DFT results

La$_{3}$O$_{6}$Y [Ia-3], missing O atom by HSE06 hybrid DFT (remark: further charges may be stable) => emission FWHM at 300 K for hole capture in charge state +1 0.53 eV